Simulation summary

When Au_i in 4H-silicon carbide [P63mc] is calculated with DD-RSH-CAM (remark: the guest may have taken a host atom's site), the shortest Au–C separation, defect charge +3 is 2.08 angstrom and the shortest Au–C separation, defect charge +2 is 2.06 angstrom.
We ran rev-vdW-DF2 on r²SCAN+rVV10 geometries on one Ru atom on free-standing pristine monolayer h-BN (remark: the same calculation in r2SCAN+rVV10 missed its lab check; the top is a crossing of two electronic states) and found that its energy of the transition state for crossing the sheet, with the free atom as zero is 3.80 eV.
When the reactant complex for HN(CH3)2 + cyclo[NHSiH2NHSiH2] → CH3N(CH3)SiH2NHSiH2NH2 in the gas phase (singlet; second reactant: a molecular model of a silazane ring of two Si; surface modeled: silicon nitride) is calculated with ωB97X-D3(BJ), the Hirshfeld charge of the first reactant fragment is 0.23 e.
When gaseous Cu(OMe)⁻ (doublet, anion of: methoxocopper) is calculated with ωB97X-D3(BJ), the internuclear separation R(Cu–O) is 1.888 angstrom.
We ran ωB97M-V//r²SCAN+rVV10 on the reaction ZnH* + F* + H2(g) → ZnH2* + HF(g) at a top Zn atom (originally bonded to 4 F and 1 O) on fluorinated wurtzite ZnO(10-10) with 11.9 F/nm² (surface unit cell of 1.34 nm²) (remark: not checked against measurements; a state may be metastable; the surface is metastable, as it has a lower form) and found that its reaction energy of the ligand's uptake is 0.67 eV.
When P2 adsorbed on Si-terminated IrSi(011) (axes b < a < c) is calculated with r²SCAN+rVV10//rev-vdW-DF2 (remark: the same calculation in rev-vdW-DF2 missed its lab check), the formation energy referenced to gas-phase PH3 and H2 is -2.15 eV.
When Mg on Ge's site in zinc-blende GeSi [F-43m] (ordered model, neutral, 2 unpaired electrons, 1e20 defects/cm³) is calculated with PBEsol (partly with r²SCAN force constants) + T-matrix and Boltzmann transport (remark: the same calculation in r2SCAN missed its lab check; leaves out scattering by the defect's spin or reorientation; the change in the bonds probably reaches beyond the atoms calculated; rough, as its electronic state depends on the k-points; the real, disordered material conducts heat much less well), the lattice thermal conductivity at 300 K with a boundary scattering length of 20 nm is 6.80 W/m·K, the lattice thermal conductivity at 300 K with a boundary scattering length of 100 nm is 13.0 W/m·K and the lattice thermal conductivity at 300 K with a boundary scattering length of 1000 nm is 21.9 W/m·K.
We ran r²SCAN + Boltzmann transport with a constant relaxation time on MgCu2-type SrAl2 [Fd-3m] (r2SCAN-relaxed structure) (remark: this method missed its lab check on Hall coefficients for a constant mean free path) and found that its low-field ordinary Hall constant at 295 K (positive if hole-like) is 2.39 ×10⁻¹⁰ m³/C.